DFT results

| Crystal | Case | Functional | Remark | Initial-state indium 1s core-electron binding energy minus its mean value in the film without defects [eV] | ΔE_B(In 1s, initial state) with respect to the same site in the defect-free cell [eV] |
|---|---|---|---|---|---|
| amorphous InGaZnO4 quenched at 270 K/ps | In atom (bonded to 5 O; to 6 O without the defect; 2.41 Å from the defect) at an O vacancy holding one H (charge +1; as H on metal; the missing O was bonded to 1 In and 3 Zn; nearest metals Zn at 1.9 Å, Zn at 1.9 Å, Zn at 2.3 Å, In at 2.4 Å and Ga at 3.6 Å) | DFT (r2SCAN) | not checked against measurements; a learned potential made the glass; without the cell's charged background, about 0.2 eV higher per unit of positive charge; with the core hole its sign may differ | 0.57 | 0.47 |